Calculated properties

## Au5Ag in Cmmm, (010) surface, 12.4 Å film
SOGGA results
average DOS within approximately ±0.2 eV of the Fermi level: 0.327 states/eV per atom